Computed values

1. Ag2SnSe3 (Imm2), (010) surface, 18.9 Å film: r²SCAN ⟨dNN⟩ 2.556 Å, slab thickness between the outermost nuclei 17.13 Å, minimum interatomic distance 2.490 Å